DFT results

The band of the O-H stretch of hydrogen-bonded OH bonded to Si (the higher in wavenumber of 2 such; one mode per cell) at the reacting site before the step O-H* + O-Hf(OH)3* → (O)2Hf(OH)2* + H2O (earlier: HfCl4 binds at O-H and loses Cl as HCl, then H2O replaces the grafted group's Cl with OH, releasing HCl (three times)) on a-SiO2 surface at a coverage of 4.1 OH/nm² (1.5 nm² cell) was studied in DFT-PBEsol (remark: one small patch, and a learned potential made the glass), where its average length of the stretching bonds equals 0.991 Å.